Computed values

- Cu self-diffusion along the Σ11 (332)[1-10] symmetric tilt grain boundary in fcc Cu: RPBE (remark: the same calculation in r2SCAN missed its lab check) formation energy of the Cu vacancy 0.52 eV, formation energy of the Cu self-interstitial 0.68 eV